{"formula": "lithium manganese niobium oxide (Li3MnNbO6)", "sg": "No. 5", "xc": "DFT-HSE06", "theoretical smallest direct gap [eV]": 3.95}